Simulation summary

WSnO₄ in Cmmm, (100) surface plane, film thickness 13.6 Å by DFT (PBEsol) => vacuum work function 6.15 eV
TaMoN₂ in P3m1, (11-20) surface plane, film thickness 9.2 Å by DFT (PBE) => vacuum work function 3.56 eV
MnFe₂ in Fmmm, (001) surface plane, film thickness 18.1 Å by DFT (PBE) => vacuum work function 4.80 eV
NiZnAl₄ in I422, (100) surface plane, film thickness 9.1 Å by DFT-LDA => vacuum work function 4.34 eV
rhombohedral elemental antimony in R-3m, (0001) surface plane, film thickness 11.1 Å by DFT (PBE) => vacuum work function 4.41 eV; vs measured: Sb (rhombohedral, R-3m): work function = 4.6 eV
elemental manganese (Mn) in Fm-3m, (001) surface plane, film thickness 3.5 Å by DFT-LDA (remark: doubtful) => vacuum work function 4.75 eV; vs measured: Mn (I-43m): work function = 3.9 eV (polycrystal, preferred literature value)
NbP in I41md, (110) surface, 3.5 Å film by DFT (r2SCAN) => vacuum work function 4.30 eV
TaInS₂ in P-6m2, (11-20) surface plane, film thickness 4.9 Å by DFT (PBEsol) => vacuum work function 4.27 eV